Simulation summary

Q: What does r²SCANh give for hafnium germanate in Cmcm?
A: The net magnetic moment is 0.00 μB per atom.

Task: estimate the r²SCAN+U result for TiV<sub>2</sub>O<sub>4</sub> in Fd-3m.
Answer: density 4.59 g/cm³ and energy above competing phases -3 meV/atom

Q: What does the bands' velocities (r²SCAN, with PBEsol's spin-orbit correction) give for hexagonal tungsten carbide in P-6m2?
A: The plasma energy in r2SCAN, with any correction for spin-orbit coupling is 2.87 eV.

Task: estimate the r²SCAN+rVV10 result for the (100) Cs<sub>2</sub>TiTe<sub>3</sub> surface in Cmcm.
Answer: surface energy 0.24 J/m²

Task: estimate the r²SCAN with the gap of HSE06, with independent particles result for NaPb<sub>2</sub>IO<sub>6</sub> in Pa-3.
Answer: film's extinction coefficient k at 193 nm 0.96 and film's refractive index n at 193 nm 2.69

Q: What does Boltzmann equation in PET-MAD, on a structure that the potential relaxed and DFT didn't give for Ba<sub>3</sub>BN<sub>3</sub> in P6<sub>3</sub>/m (temperature: 300)?
A: The share of the lattice thermal conductivity that is tunnelling between modes at 300 K by the Boltzmann equation in a learned potential is 23.64 %, the share of the heat-carrying phonons' scattering that is by four-phonon collisions at 300 K by the Boltzmann equation in a learned potential is 15.9 %, the free path beyond which half of the heat is carried at 300 K by the Boltzmann equation in a learned potential is 3.9 nm, the lattice thermal conductivity along a at 300 K by the Boltzmann equation in a learned potential is 0.87 W/(m K), the lattice thermal conductivity along b at 300 K by the Boltzmann equation in a learned potential is 0.87 W/(m K) and the lattice thermal conductivity along c at 300 K by the Boltzmann equation in a learned potential is 1.48 W/(m K).

Q: What does DFT-HSE06 give for HgGeSe3 in P2221?
A: The calculated band gap is 1.59 eV.

Task: estimate the r²SCAN+rVV10 result for KSrBi in Pnma.
Answer: formation energy -0.88 eV per atom